First-principles data

Calculations on monoclinic ordered In0.625Al0.375P (space group Cm) with GFN1-xTB (tight binding) yield a Debye temperature (elastic) of 314.0 K.
Calculations on ZrSn3O8 (space group Pmmm) with r2SCAN yield a Debye temperature (elastic) of 559.8 K.
With PBEsol, we obtain for tetragonal ordered Sc0.2Al0.8N (space group I4/m) a Debye temperature (elastic) of 1078 K.
Calculations on trigonal SiGe4C (space group P3m1) with HSE06 yield a Debye temperature (elastic) of 442.6 K.